First-principles data

substitutional carbon on the silicon site in the vicinity of the polar-face 4H-SiC/SiO2 interface, 0.8 Å into the 4H-SiC from interface 1, the Si face, (0001), of 4H-SiC against SiO2, at a site bonded to 3 C + 1 O by HSE06 (remark: one site in one model; not converged with the cell's size; this method missed its lab check) => defect effective U parameter centered on charge state -1 -0.04 eV
amorphous SiO2 with 4.1 OH per nm², reaction (O)2Hf(NEtMe)2* + H2O → (O)2Hf(NEtMe)(OH)* + HNEtMe (co-reactant's ligand exchange; following O-H* + Hf(NEtMe)4 → O-Hf(NEtMe)3* + HNEtMe and then O-H* + O-Hf(NEtMe)3* → (O)2Hf(NEtMe)2* + HNEtMe; the grafted Hf is bonded to two O of the surface), 1.45 nm² cell by transition-state theory on rev-vdW-DF2//r2SCAN+rVV10 (remark: r2SCAN+rVV10 missed its lab check on barriers; one patch of a glass that a learned potential made; the products lie above the transition state; the reference surface relaxed to a lower form) => log10 k (s⁻¹) for barrier crossing from the adsorbed state, 100 °C 11.3, log10 k (s⁻¹) for barrier crossing from the adsorbed state, 200 °C 11.5, log10 k (s⁻¹) for barrier crossing from the adsorbed state, 300 °C 11.7, log10 k (s⁻¹) for barrier crossing from the adsorbed state, 400 °C 11.8
bare W(110), ethanol adsorbed, 1.13 nm² cell by r2SCAN+rVV10 => shortest adsorbate–surface O–W distance (O of the adsorbate, W of the surface) 2.19 Å, adsorbate net charge from Bader analysis 0.00 e
hydroxylated rutile-phase SnO2(110) bearing 4.7 terminal and 4.7 bridging OH groups per nm², reaction OH* + CF3COOH → O2CCF3* + H2O (surface group's replacement), slab model with a 1.29 nm² lateral cell by r2SCAN+rVV10 (remark: not checked against measurements; sensitive to the slab's thickness) => precursor-state adsorption energy before reaction (negative = bound) -0.88 eV, E_rxn (separated products vs. separated reactants) -0.14 eV, reaction energy from separated reactants to separated products, best site found -0.38 eV, product-complex energy relative to the separated reactants (products adsorbed, not yet desorbed) -0.82 eV, desorption energy of the gas-phase product 0.68 eV
hydroxylated monoclinic HfO2(-111), with 2.3 terminal OH and 2.3 bridging OH per nm², Cl atom (in Cl5Si2; bonded to Si, and to Hf of the surface; one of 2 alike) of reacted Si2Cl6 (split into Cl5Si2 (on Hf and O) and Cl (on Hf)), coverage 0.76 per nm² by PBEsol ΔSCF on r2SCAN+rVV10 geometries (remark: its lab check passed, but had no case like this; other products may be lower) => binding energy Eb of the chlorine 2p3/2 level with respect to the vacuum level of the surface without adsorbates (calibrated to one measured line) 204.80 eV
gas-phase negative ion formation via e⁻ + TeCl3 → TeCl2 + Cl⁻ by ωB97M-V//ωB97X-D3(BJ) (remark: not checked against measurements) => thermochemical onset at 0 K -2.05 eV
zinc-blende Si0.5Ge0.5, pair made of a missing Si atom and Ga at the Si position, chemically ordered alloy, total spin moment of 1 μ_B in the 0 charge state and 0 μ_B in the -1 charge state by HSE06 (remark: the same atoms are lower as another defect; the spin is unsure; may be a broken-symmetry spin state; such values missed their lab check) => reorganisation energy λ for q = 0, starting at the q = -1 equilibrium geometry 0.07 eV, Huang–Rhys factor in charge state 0, starting from the geometry of charge state -1 6.0, effective phonon energy at charge 0, 0/-1 configuration coordinate 11 meV, reorganisation energy λ for q = -1, starting at the q = 0 equilibrium geometry 0.14 eV, Huang–Rhys factor in charge state -1, starting from the geometry of charge state 0 11, effective phonon energy at charge -1, 0/-1 configuration coordinate 12 meV
chlorine-covered silicon (001) 2×1 surface, reaction GeH2(g) + Cl* → GeH2Cl* (insertion in a surface bond) at a surface Si atom, slab model with a 2.36 nm² lateral cell by transition-state theory on HSE06-D3(BJ)//r2SCAN+rVV10 (remark: not checked against measurements) => log10 k (s⁻¹) for barrier crossing from the adsorbed state, 800 °C 11.8, log10 k (s⁻¹) for barrier crossing from the adsorbed state, 1000 °C 11.9
amorphous In-Zn oxide (In:Zn = 1:1), O atom (neighbours Zn at 2.16 Å (which has 4 O), Zn at 2.27 Å (4 O), In at 2.30 Å (5 O), In at 2.35 Å (6 O), In at 2.40 Å (6 O)), defect-free, quenched sample 4, 1 eV broadening, energy scale calibrated to ZnO's measured peak by r2SCAN with a full core hole (remark: not checked against measurements; a learned potential made the glass) => O K-edge absorption cross section at the 1st of 2 peaks 0.88 Mb, O K-edge XANES peak height (absolute cross section, 2nd of 2 peaks) 1.23 Mb
H2O on the pristine SrO-terminated (001) surface of tetragonal SrTiO3, 0.83 intact molecules per nm² by HSE06-D3//r2SCAN+rVV10 (remark: the real surface's reconstruction is left out; at best metastable, as a reacted form is lower in r2SCAN+rVV10) => adsorption energy (negative if bound) -1.11 eV
NO adsorption complex on clean Ir(111), 0.98 intact molecules per nm² by r2SCAN+rVV10 => E_def(surface) 0.23 eV, energy cost of distorting the adsorbate from its free geometry to its adsorbed geometry 0.16 eV, adsorbate-slab interaction energy, excluding deformation energies -2.53 eV, nonlocal correlation contribution to the adsorption energy (dispersion) -0.20 eV, adsorption-induced change in zero-point energy 0.07 eV, top harmonic vibrational wavenumber of the adsorbate 1498 cm-1
aluminium (Al) (Fm-3m), fully relaxed (111)[11-2] shear deformation by PBEsol (remark: the same calculation in r2SCAN missed its lab check; in r2SCAN an instability sets in before the peak) => ideal shear strength (ISS) taken as the first peak in true stress 3.36 GPa